First-principles data

α-cristobalite SiO2(101) slab bearing 4.9 single silanols (≡Si-OH) per square nanometer of surface, band of the scissor of OH2 bonded to Y (one mode per cell) at the reacting site before the step Y-O-H* + HfCl4 → Y-O-HfCl3* + HCl (earlier: YCp3 binds at O-H and loses Cp as CpH, then H2O replaces the grafted group's Cp with OH, releasing CpH (twice)), A_cell = 1.6 nm² / r²SCAN+rVV10 (remark: not checked against measurements; one OH had gained or lost an atom beforehand, which the equation doesn't show; noisy force constants) / infrared intensity (per cell, field normal to the surface): 23 km/mol
bare Ru(0001), band of the rock of CH3 bonded to Si (mixed with the rock of CH3 bonded to Ru and Si; one mode per cell) at the reacting site before the step Cl* + SiMe3* → SiMe3Cl (earlier: SiMe3Cl dissociates at its bond to Cl), 1.0 nm² cell / r²SCAN+rVV10 (remark: not checked against measurements) / infrared intensity (per cell, field normal to the surface): 0.2 km/mol
bare Si(100), with buckled dimers (p(2×2)), band of the symmetric N-C stretch of CH3 bonded to N (mixed with the rock of CH3 bonded to N; the higher in wavenumber of 2 such; 2 modes per cell) at the reacting site after the step HfCp(NMe2)3 → Hf(C5H5)(NMe2)2* + NMe2*, 1.2 nm² cell / GGA-PBEsol (remark: not checked against measurements; the product may have lower forms; rough, from few k-points) / infrared intensity (per cell, summed over both in-plane directions): 160 km/mol
Mo(110) with no preadsorbed species, band of the rock of CH3 bonded to N (mixed with the antisymmetric N-C stretch of CH3 bonded to N; the 4th highest in wavenumber of 4 such; one mode per cell) at the reacting site before the step NMe2* → NMe* + CH3* (earlier: NMe2 is adsorbed alone), A_cell = 1.1 nm² / r²SCAN+rVV10 (remark: not checked against measurements) / infrared intensity (per cell, field normal to the surface): 0.0 km/mol